CsZrBS4 (P21/m) by r2SCAN -> avg. Bader vol. (Cs) 37.3 Å³, avg. Bader vol. (Zr) 12.8 Å³, avg. Bader vol. (B) 3.7 Å³, avg. Bader vol. (S) 27.4 Å³
tetragonal SrZrNbIr2 (I-4m2, no. 119) by r2SCAN -> avg. Bader vol. (Sr) 18.5 Å³, avg. Bader vol. (Zr) 14.9 Å³, avg. Bader vol. (Nb) 17.0 Å³, avg. Bader vol. (Ir) 30.1 Å³
rhombohedral RbU(BO3)2 (R-3, no. 148) by r2SCAN+U -> avg. Bader vol. (Rb) 26.2 Å³, avg. Bader vol. (U) 15.6 Å³, avg. Bader vol. (B) 1.8 Å³, avg. Bader vol. (O) 17.2 Å³
monoclinic Ba3Sn2Sb4 (C2/m, no. 12) by r2SCAN+rVV10 -> avg. Bader vol. (Ba) 30.1 Å³, avg. Bader vol. (Sn) 31.0 Å³, avg. Bader vol. (Sb) 44.4 Å³
monoclinic Ca5PbS6 (C2/m, no. 12) by r2SCAN -> avg. Bader vol. (Ca) 13.5 Å³, avg. Bader vol. (Pb) 23.6 Å³, avg. Bader vol. (S) 32.4 Å³
tetragonal La2Ni4CuGa3 (P-4m2, no. 115) by r2SCAN -> avg. Bader vol. (La) 21.0 Å³, avg. Bader vol. (Ni) 16.0 Å³, avg. Bader vol. (Cu) 15.2 Å³, avg. Bader vol. (Ga) 16.5 Å³
monoclinic MgNbF6 (C2/m, no. 12) by r2SCAN -> avg. Bader vol. (Mg) 4.5 Å³, avg. Bader vol. (Nb) 10.5 Å³, avg. Bader vol. (F) 15.9 Å³
Ba2IrO6 (P63mc) by r2SCAN -> avg. Bader vol. (Ba) 21.9 Å³, avg. Bader vol. (Ir) 9.4 Å³, avg. Bader vol. (O) 13.1 Å³
Ta5S8 (C2/m) by r2SCAN+rVV10 -> avg. Bader vol. (Ta) 13.2 Å³, avg. Bader vol. (S) 21.0 Å³
monoclinic PtAu2Sn4 (C2/m, no. 12) by r2SCAN -> avg. Bader vol. (Pt) 23.0 Å³, avg. Bader vol. (Au) 25.0 Å³, avg. Bader vol. (Sn) 22.2 Å³
Ce4ReBr5 (C2/m) by r2SCAN+U -> avg. Bader vol. (Ce) 23.9 Å³, avg. Bader vol. (Re) 35.2 Å³, avg. Bader vol. (Br) 40.9 Å³
tetragonal BaSrGa (I4mm, no. 107) by r2SCAN+rVV10 -> avg. Bader vol. (Ba) 39.1 Å³, avg. Bader vol. (Sr) 30.7 Å³, avg. Bader vol. (Ga) 48.8 Å³
Na2GeO3 (Cmc21) by r2SCAN -> avg. Bader vol. (Na) 8.8 Å³, avg. Bader vol. (Ge) 8.3 Å³, avg. Bader vol. (O) 18.9 Å³
hexagonal Sc3AuGa5 (P-62m, no. 189) by r2SCAN -> avg. Bader vol. (Sc) 12.0 Å³, avg. Bader vol. (Au) 24.7 Å³, avg. Bader vol. (Ga) 19.8 Å³
orthorhombic CaCuSn (Imm2, no. 44) by r2SCAN -> avg. Bader vol. (Ca) 14.3 Å³, avg. Bader vol. (Cu) 20.7 Å³, avg. Bader vol. (Sn) 31.5 Å³
tetragonal Eu2Cu6P5 (I4/mmm, no. 139) by r2SCAN -> avg. Bader vol. (Eu) 17.5 Å³, avg. Bader vol. (Cu) 12.3 Å³, avg. Bader vol. (P) 18.1 Å³
monoclinic Nb2Pd8Pt (C2/m, no. 12) by r2SCAN -> avg. Bader vol. (Nb) 12.5 Å³, avg. Bader vol. (Pd) 15.7 Å³, avg. Bader vol. (Pt) 17.6 Å³
ZrPtSi3 (P2/m) by r2SCAN -> avg. Bader vol. (Zr) 14.7 Å³, avg. Bader vol. (Pt) 25.1 Å³, avg. Bader vol. (Si) 14.5 Å³
Ni2TiSn (Fm-3m) by r2SCAN -> avg. Bader vol. (Ni) 14.0 Å³, avg. Bader vol. (Ti) 10.0 Å³, avg. Bader vol. (Sn) 17.8 Å³
orthorhombic Ca2TlN (Cmcm, no. 63) by r2SCAN -> avg. Bader vol. (Ca) 14.6 Å³, avg. Bader vol. (Tl) 38.7 Å³, avg. Bader vol. (N) 20.8 Å³
orthorhombic Mg8RuAg2 (Immm, no. 71) by r2SCAN -> avg. Bader vol. (Mg) 7.7 Å³, avg. Bader vol. (Ru) 59.2 Å³, avg. Bader vol. (Ag) 45.0 Å³
tetragonal K2TlInTe4 (I-42m, no. 121) by r2SCAN+rVV10 -> avg. Bader vol. (K) 21.7 Å³, avg. Bader vol. (Tl) 26.9 Å³, avg. Bader vol. (In) 22.7 Å³, avg. Bader vol. (Te) 45.0 Å³
orthorhombic YTi3Bi4 (Fmmm, no. 69) by r2SCAN -> avg. Bader vol. (Y) 17.8 Å³, avg. Bader vol. (Ti) 13.4 Å³, avg. Bader vol. (Bi) 32.7 Å³
orthorhombic Pd5Zn6 (Immm, no. 71) by r2SCAN -> avg. Bader vol. (Pd) 17.3 Å³, avg. Bader vol. (Zn) 12.5 Å³
tetragonal NiRh3Ga2 (P4/mmm, no. 123) by r2SCAN -> avg. Bader vol. (Ni) 10.4 Å³, avg. Bader vol. (Rh) 15.8 Å³, avg. Bader vol. (Ga) 10.6 Å³
tetragonal NiPd4AlAs (P4/mmm, no. 123) by r2SCAN -> avg. Bader vol. (Ni) 11.7 Å³, avg. Bader vol. (Pd) 17.5 Å³, avg. Bader vol. (Al) 6.2 Å³, avg. Bader vol. (As) 15.1 Å³
Na2ScInI6 (R3) by r2SCAN+rVV10 -> avg. Bader vol. (Na) 10.1 Å³, avg. Bader vol. (Sc) 11.6 Å³, avg. Bader vol. (In) 31.4 Å³, avg. Bader vol. (I) 52.3 Å³
monoclinic TlPu(AsO4)2 (C2/m, no. 12) by r2SCAN+U -> avg. Bader vol. (Tl) 31.4 Å³, avg. Bader vol. (Pu) 14.9 Å³, avg. Bader vol. (As) 8.4 Å³, avg. Bader vol. (O) 17.3 Å³
trigonal Ti3VIr2 (P-3m1, no. 164) by r2SCAN -> avg. Bader vol. (Ti) 9.5 Å³, avg. Bader vol. (V) 12.9 Å³, avg. Bader vol. (Ir) 23.6 Å³
Er(HSO4)3 (P21/c) by r2SCAN -> avg. Bader vol. (Er) 12.3 Å³, avg. Bader vol. (H) 1.5 Å³, avg. Bader vol. (S) 3.5 Å³, avg. Bader vol. (O) 15.7 Å³
triclinic C14H14N2O2S2 (P-1, no. 2) by r2SCAN+rVV10 -> avg. Bader vol. (C) 10.7 Å³, avg. Bader vol. (H) 6.3 Å³, avg. Bader vol. (O) 18.5 Å³, avg. Bader vol. (N) 13.6 Å³, avg. Bader vol. (S) 18.6 Å³
orthorhombic Ba4PHS2 (Imma, no. 74) by r2SCAN+rVV10 -> avg. Bader vol. (Ba) 29.9 Å³, avg. Bader vol. (P) 42.5 Å³, avg. Bader vol. (H) 22.1 Å³, avg. Bader vol. (S) 37.4 Å³